First-principles data

| Crystal | Space group | Case | Functional | Remark | Maximum change in position of a host atom [Å] |
|---|---|---|---|---|---|
| Ti3GaN2 | P63/mmc | neutral B interstitial, 48-atom cell | DFT-r2SCAN | - | 0.470 |
| Pb3Sn2S4Se | Imm2 | neutral Pb interstitial, 30-atom cell | DFT-HSE06 | - | 1.630 |
| Ca2AgZn5 | #11 | neutral Ag self-interstitial, periodic cell with 32 atoms | DFT-r2SCAN | - | 0.728 |
| In3Au3PdSn2 | #156 | neutral In monovacancy (4-fold site), periodic cell with 36 atoms | DFT-r2SCAN | doubtful: a reported test of magnetic order or of stability may not show what is said of it | 1.126 |
| Ga3NP2 | #44 | neutral Ga monovacancy (next to 1 N), periodic cell with 30 atoms | DFT-r2SCAN | - | 0.551 |
| NaAg2AlF6 | #148 | neutral Li at an interstitial site, periodic cell with 30 atoms | DFT-r2SCAN | - | 0.571 |
| Rb2ThCl2I4 | #12 | neutral O at an interstitial site, periodic cell with 36 atoms | DFT-HSE06 | - | 1.147 |
| MgCd7S4Se4 | #1 | neutral Mg self-interstitial, periodic cell with 32 atoms | DFT-r2SCAN | - | 2.771 |
| RaCuB2O5 | #5 | neutral Cu self-interstitial, periodic cell with 27 atoms | DFT-r2SCAN | - | 0.442 |
| Ti3AlB4 | Pmmm | neutral B-on-Al antisite, 32-atom cell | DFT-r2SCAN | - | 0.100 |
| Y8Pt3PSe4 | #166 | neutral Pt self-interstitial, periodic cell with 32 atoms | DFT-PBEsol | - | 0.630 |
| KNaTeBr6 | P312 | neutral Ar interstitial, 27-atom cell | DFT-r2SCAN | - | 0.707 |